Calculated properties

At the PBEsol+DMFT level, a (100) slab of BaLaFeO4 (space group #107) (film 3.8 angstroms in thickness) shows a maximum long-time d-shell magnetic moment in the paramagnetic phase of 4.686 Bohr magnetons and a largest equal-time local magnetic moment of any d shell of 4.715 Bohr magnetons.

According to PBEsol+DMFT, a neutral Mn-on-Fe antisite in Mn2FeSi (space group #139) (32-atom simulation cell) has a maximum long-time d-shell magnetic moment in the paramagnetic phase of 2.940 Bohr magnetons and a largest equal-time local magnetic moment of any d shell of 3.238 Bohr magnetons.

At the PBEsol+DMFT level, the (110) surface of Ir5CoAl4 (space group P4/mmm) (6.3 Å film) shows a maximum long-time d-shell magnetic moment in the paramagnetic phase of 1.698 Bohr magnetons and a largest equal-time local magnetic moment of any d shell of 1.942 Bohr magnetons.

At the PBEsol+DMFT level, a P dopant on an O site in niobium monoxide (space group #221) (with 8.33% phosphorus) shows a maximum long-time d-shell magnetic moment in the paramagnetic phase of 0.133 Bohr magnetons and a largest equal-time local magnetic moment of any d shell of 1.637 Bohr magnetons.

At the PBEsol+DMFT level, C15 ScCo2 shows a maximum long-time d-shell magnetic moment in the paramagnetic phase of 0.319 Bohr magnetons and a largest equal-time local magnetic moment of any d shell of 1.482 Bohr magnetons.

According to PBEsol+DMFT, Bi substituting for Fe (13-fold site) in Fe5Al8 (space group I-43m) (1 in 10) has a maximum long-time d-shell magnetic moment in the paramagnetic phase of 1.318 Bohr magnetons and a largest equal-time local magnetic moment of any d shell of 2.077 Bohr magnetons.

At the PBEsol+DMFT level, a neutral In vacancy in HfMnInS3 (space group #63) (36-atom simulation cell) (remark: not the ground state) shows a maximum long-time d-shell magnetic moment in the paramagnetic phase of 3.870 Bohr magnetons and a largest equal-time local magnetic moment of any d shell of 3.967 Bohr magnetons.

According to PBEsol+DMFT, a (100) slab of Co2PdNi (space group #119) (film 5.4 angstroms in thickness) has a maximum long-time d-shell magnetic moment in the paramagnetic phase of 1.872 Bohr magnetons and a largest equal-time local magnetic moment of any d shell of 1.964 Bohr magnetons.

According to PBEsol+DMFT, Na2RuF6 (space group #162) has a maximum long-time d-shell magnetic moment in the paramagnetic phase of 1.857 Bohr magnetons and a largest equal-time local magnetic moment of any d shell of 2.087 Bohr magnetons.

At the PBEsol+DMFT level, a (110) slab of Ru2CoNi2Al5 (space group #123) (film 4.2 angstroms in thickness) shows a maximum long-time d-shell magnetic moment in the paramagnetic phase of 0.578 Bohr magnetons, a largest equal-time local magnetic moment of any d shell of 1.457 Bohr magnetons and a mass enhancement m*/m of 1.582.

At the PBEsol+DMFT level, HfNiGe2 (space group #11) shows a maximum long-time d-shell magnetic moment in the paramagnetic phase of 0.000 Bohr magnetons, a largest equal-time local magnetic moment of any d shell of 0.961 Bohr magnetons and a mass enhancement m*/m of 1.050.

According to PBEsol+DMFT, Nb5Se4 (space group #87) has a maximum long-time d-shell magnetic moment in the paramagnetic phase of 0.099 Bohr magnetons, a largest equal-time local magnetic moment of any d shell of 1.706 Bohr magnetons and a mass enhancement m*/m of 1.115.

At the PBEsol+DMFT level, a Pt dopant on a Fe site in FeIr7 (space group #139) (1 in every 4 substituted) shows a maximum long-time d-shell magnetic moment in the paramagnetic phase of 1.443 Bohr magnetons and a largest equal-time local magnetic moment of any d shell of 2.274 Bohr magnetons.

At the PBEsol+DMFT level, MoSi7C8 (space group #156) shows a maximum long-time d-shell magnetic moment in the paramagnetic phase of 0.131 Bohr magnetons and a largest equal-time local magnetic moment of any d shell of 1.739 Bohr magnetons.

According to PBEsol+DMFT, an O dopant on a C site in orthorhombic dimolybdenum carbide (1 in every 8 substituted) has a maximum long-time d-shell magnetic moment in the paramagnetic phase of 0.109 Bohr magnetons and a largest equal-time local magnetic moment of any d shell of 1.763 Bohr magnetons.

According to PBEsol+DMFT, MnCo4Al3 (space group #166) has a maximum long-time d-shell magnetic moment in the paramagnetic phase of 3.316 Bohr magnetons and a largest equal-time local magnetic moment of any d shell of 3.521 Bohr magnetons.